DFT results

CaCo2O4 [I41/a]
functional: r2SCAN+U
V_zz(Ca): -1.64 ×10²¹ V/m²
calcium electric field gradient (EFG) asymmetry parameter: 0.00
absolute value of the nuclear quadrupole coupling constant of calcium: 1.62 MHz
highest nuclear quadrupole resonance frequency of calcium: 0.347 MHz
V_zz(Co): 6.92 ×10²¹ V/m²
cobalt electric field gradient (EFG) asymmetry parameter: 0.28

Fe4NbSn [F-43m]
functional: DFT-r2SCAN
niobium site moment: -0.99 Bohr magnetons
iron site moment: 2.67 Bohr magnetons